Computed values

## HfC (Fm-3m), in tension along [110], other stresses relaxed
r2SCAN results
remark: past the first instability in r2SCAN
[001] lateral strain at a longitudinal tensile strain of 17.5%: -3.0 %
[001] lateral strain at a longitudinal tensile strain of 20%: -3.4 %
[001] lateral strain at a longitudinal tensile strain of 22.5%: -3.8 %
[001] lateral strain at a longitudinal tensile strain of 25%: -4.2 %
[001] lateral strain at a longitudinal tensile strain of 27.5%: -4.5 %
[001] lateral strain at a longitudinal tensile strain of 30%: -4.9 %